Computed values

Crystal; Case; Functional; Remark; C_Q(¹⁷O) [MHz]; Quadrupolar asymmetry
amorphous InGaZnO4 (cooled at 270 K/ps); "O atom (bonded to 1 In and 2 Zn; to 1 In and 3 Zn without the defect; 2.76 Å from the defect) at an O vacancy (charge +2; the missing O was bonded to 1 In, 1 Ga and 1 Zn; nearest metals Zn at 2.0 Å, In at 2.3 Å, Ga at 2.5 Å, Zn at 3.1 Å and In at 3.3 Å)"; r²SCAN; "such values missed their lab check; a learned potential made the glass; the sign means little, as η is near 1"; -5.39; 1